formula & symmetry & system & theory & remark & result \\
\hline
CH3N(CH2)CH2CH2N(CH3)CH3 adsorbed on Ni/Si-terminated NiSi(111) & - & - & rev-vdW-DF2 & - & minimum bond length from adsorbed-species carbon to surface silicon 1.97 Å; minimum bond length from adsorbed-species nitrogen to surface silicon 2.13 Å; length of the longest C-N bond within the adsorbed species 1.51 Å; C-C bond length of the adsorbed species 1.53 Å \\
unsupported (001) nanosheet comprising 6 cationic layers of orthorhombic Pca21-Hf$_{0.5}$Zr$_{0.5}$O$_2$ & - & polar axis c, Hf and Zr in alternate planes, at +3% biaxial strain, bare, faces named by its polarization as cut & r2SCAN+rVV10 & not checked against measurements & relative energy of the identically strained bulk counterpart (unstrained monoclinic P21/c bulk taken as zero) 120.3 meV per cation \\
α-cristobalite SiO$_2$(101) slab bearing 4.9 single silanols (≡Si-OH) per square nanometer of surface & - & band of the antisymmetric N-C stretch of CH3 bonded to N (mixed with the skeletal bend at Si bonded to C, two N and O; the higher in wavenumber of 2 such; one mode per cell) at the reacting site after the step O-H* + SiMe2(NMe2)2 → O-SiMe(NMe2)2* + CH4, 1.6 nm² cell & rev-vdW-DF2 & not checked against measurements; the product may have lower forms & absolute IR intensity A per cell (E-field perpendicular to the surface) 15 km/mol \\
the gas-phase dissociation CpH⁺ → Cp⁺ + H & - & parent molecule: cyclopentadiene & ωB97M-V//ωB97X-D3(BJ) & not checked against measurements & D(0 K) 3.46 eV \\
Y4Rh9Si5 & R-3m & r2SCAN structure & PBEsol & - & Fermi velocity averaged over the Fermi surface 4.32 ×10⁵ m/s \\
reaction TaH3Cp2* + H* → TaH2Cp2* + H2* on Si-terminated TaSi2(10-12) & - & - & harmonic transition-state theory on rev-vdW-DF2 & this method missed its lab check on barriers & log10 of the forward rate constant in s⁻¹ at 200 °C, per site at unit coverages 3.2; log10 of the forward rate constant in s⁻¹ at 300 °C, per site at unit coverages 4.9; log10 of the forward rate constant in s⁻¹ at 400 °C, per site at unit coverages 6.1; log10 of the site-normalized backward rate constant in s⁻¹ at unit coverages, 300 °C -1.1 \\
free pair of neutral lithium and cesium atoms & - & lowest electronic state found, spin-unrestricted & scalar-relativistic r2SCAN & - & number of unpaired electrons (n$_α$ − n$_β$) at r = 0.8 Å 2; number of unpaired electrons (n$_α$ − n$_β$) at r = 0.9 Å 2; number of unpaired electrons (n$_α$ − n$_β$) at r = 1 Å 2; number of unpaired electrons (n$_α$ − n$_β$) at r = 1.1 Å 2; number of unpaired electrons (n$_α$ − n$_β$) at r = 1.2 Å 2; number of unpaired electrons (n$_α$ − n$_β$) at r = 1.3 Å 2 \\
gas-phase DEA reaction SbHBr + e⁻ → SbBr⁻ + H & - & - & PBE0-D3(BJ)//ωB97X-D3(BJ) & not checked against measurements & thermochemical threshold at 0 K 0.89 eV \\
lithium adatom on a free-standing trigonal-prismatic (2H) WS$_2$ monolayer & - & - & r2SCAN+rVV10 & depends on the cell's size; not checked against measurements & binding energy of the free neutral atom to the sheet (positive if bound) 1.57 eV \\
Ir(111) (clean surface) & - & surface Ir atom (bonded to H and 9 Ir; 0.1 Å above the adsorbate-free surface's top heavy atom) beside intact adsorbed SiH(NMe2)3, coverage 0.98 per nm² & PBEsol ΔSCF on r2SCAN+rVV10 geometries & its lab check passed, but had no case like this; at best metastable, as a reacted form is lower & binding energy E$_b$ of the iridium 4f7/2 level with respect to the Fermi energy after calibration to one experimental line 60.57 eV; Ir 4f7/2 relative binding energy (substrate line set to zero) -0.23 eV \\
bare RuAl(110) & - & Cl atom (bonded to Mo, and to 2 Ru of the surface; one of 2 alike) of intact adsorbed MoOCl4, coverage 1.00 per nm² & r2SCAN+rVV10 & at best metastable, as a reacted form is lower & d(Cl–Mo) 2.65 Å; bond length between adsorbate Cl and surface Ru 2.49 Å; vertical offset Δz from the highest non-H atom of the pre-adsorption surface 2.2 Å \\
Ruddlesden-Popper phase Sr$_4$Ti$_3$O$_{10}$ with 2 La-for-Sr and 2 Al-for-Ti substitutions per 2 formula units & - & lowest arrangement found, stress-free, space group P1, the ideal Ruddlesden-Popper cell's axes a ≤ b & PBEsol & the same calculation in r2SCAN+rVV10 missed its lab check; functionals disagree on whether it's polar; the cell is polar, so this may be a frozen ferroelectric's response & soft phonon frequency for polarization along a 138 cm-1; soft-mode frequency (E ∥ b) 142 cm-1; polar soft-mode frequency ω$_{SM}$ along c 180 cm-1; proportion of the ionic dielectric response along a arising from the soft phonon 0.31; soft-mode dielectric strength normalised to the sum over all polar phonons (E ∥ b) 0.47; fractional soft-mode contribution to ε$_{ion}$ along c 0.27 \\
clean GaAs(001)-β2(2×4), strained by −3.0% in its plane & - & reaction 2 As (top layer) → As2(g) + a dimer vacancy (desorption of a group V dimer) at the two atoms of one dimer (bare As and bare As), the dimer is a top one, 2.40 nm² cell & RPBE//r2SCAN+rVV10 & not checked against measurements; for the first to leave a perfect terrace & net reaction energy to the desorbed, separated products 2.38 eV \\
bare anatase TiO2(101) & - & etch step (*Cl)2(*O)(*OH)TiCl2 → the surface without it + TiCl4(g) (TiCl4 leaving; once the site has reacted with 4 HCl), 1.16 nm² cell & RPBE//r2SCAN+rVV10 & not checked against measurements & energy change of reaction through to fully separated products -0.23 eV; surface reaction energy before product desorption 0.18 eV; desorption energy of the product molecule -0.41 eV \\
gaseous GeCl(OH)2⁻ & - & singlet, anion of: chlorodihydroxogermanium & ωB97X-D3(BJ) & - & interatomic distance d(Ge-Cl) 2.418 Å; minimum Ge–O distance between central atom and ligand 1.842 Å; longest Ge(center)–O(ligand) distance 1.863 Å; smallest ∠(Cl–Ge–O) 90 deg; largest chlorine–germanium–oxygen bond angle 98 deg; angle between two Ge–O bonds 96 deg \\
C$_2$H$_2$* → 2 CH* on B-precovered Rh(111) (23.8 B/nm²) & - & 1.01 nm² cell & rev-vdW-DF2 & the layer has a lower arrangement that the search missed; the surface itself rearranges; counts from the reactant's rearranged layer; the top may be too high, as its layer is in a higher form than the reactant's & breaking C–C bond length in the transition state 2.15 Å; absolute value of the transition-state imaginary frequency, frozen slab 211 cm-1; net Bader charge on the adsorbate in the activated complex -2.26 e; change in forward activation energy on including zero-point energy -0.07 eV \\
LiCu$_2$Ge & Fm$\bar{3}$m, no. 225 & - & r²SCAN & not checked against measurements & Li s contribution to the projected density of states at the Fermi level 1 %; Li p contribution to the projected density of states at the Fermi level 2 %; Cu s contribution to the projected density of states at the Fermi level 7 %; Cu p contribution to the projected density of states at the Fermi level 8 %; Cu d contribution to the projected density of states at the Fermi level 27 %; Ge s contribution to the projected density of states at the Fermi level 4 % \\
F/Si(100)-(2×1) (1 ML, one F per dimer atom) & - & surface Si atom (bonded to 3 Si, and to C of the adsorbate; 1.4 Å below the adsorbate-free surface's top heavy atom) beside reacted AlMe2Cl (split into CH3AlClF (with F from the slab, on F) and CH3 (on Si)), coverage 0.85 per nm² & r2SCAN+rVV10 & other products may be lower & min. Si-Si bond distance 2.35 Å; largest bond length d(Si–Si) 2.41 Å; length of the Si-C bond to the adsorbed species 1.88 Å \\
hydroxylated α-Al$_2$O$_3$(0001) surface with 15.3 bridging OH groups per nm² & - & ordered monolayer of the silanetriol C2H8O3Si (O-H* + R-Si(OH)3 → O-Si(OH)2R* + H2O, R = ethyl), 3.41 molecules per nm², 2 per cell & optB88-vdW on rev-vdW-DF2 geometries & not checked against measurements; the silanes aren't cross-linked & energy of reaction per attached molecule starting from the unfunctionalised substrate and the gas (negative if downhill) -0.82 eV \\
a-InGaZnO$_4$ & - & O atom (bonded to 1 Ga and 2 Zn; 3.78 Å from the defect) at an O vacancy holding two H (charge +2; as one H on metal and a hydroxyl; the missing O was bonded to 3 In; nearest metals In at 2.0 Å, In at 2.1 Å, In at 2.3 Å, Zn at 3.1 Å and In at 3.2 Å) & r²SCAN & not checked against measurements; a learned potential made the glass; without the cell's charged background, about 0.2 eV higher per unit of positive charge; with the core hole its sign may differ & initial-state O 1s core-level binding energy shift relative to the O average in the defect-free film -0.14 eV; initial-state ΔBE(O 1s) vs. the same atom without the defect 0.28 eV \\
the reaction CH2CHCH* → CHCHCH* + H* on Si-terminated IrSi(011) (axes b < a < c) & - & - & rev-vdW-DF2 & this method missed its lab check & activation barrier relative to the adsorbed reactant 0.66 eV \\
a-In-Ga-O (cation ratio In:Ga = 2:1) & - & Ga atom (bonded to 4 O; 3.62 Å from the defect) at an O vacancy (charge 0; the missing O was bonded to 1 In and 2 Ga; nearest metals In at 1.7 Å, Ga at 1.8 Å, Ga at 2.5 Å, Ga at 3.3 Å and In at 3.4 Å) & r²SCAN & not checked against measurements; a learned potential made the glass; includes a lasting rearrangement of the glass; with the core hole its sign may differ & initial-state Ga 1s core-level binding energy shift relative to the Ga average in the defect-free film -0.10 eV; initial-state ΔBE(Ga 1s) vs. the same atom without the defect -0.18 eV \\
a free-standing (101) film of 2 cation layers cut from tetragonal (P42/nmc) HfO2 & - & indexed on a 3.6 × 3.6 × 5.2 Å cell, with 4 H2O taken up on each face per 45 Å² cell & r2SCAN on r2SCAN+rVV10 geometries & not checked against measurements; it may have no barrier to the lower form; only metastable & relative energy (references: bulk monoclinic P21/c and free H$_2$O, 0 K) -97.7 meV per cation \\
Hf-substituted perovskite SrTiO$_3$ (1 Hf on Ti sites per 4 formula units) & - & (111) film at 0% biaxial strain, space group P1 & r2SCAN+rVV10 & not checked against measurements; for one orientation of the dopants & maximum deviation of oxygen from its ideal crystallographic position 0.36 Å \\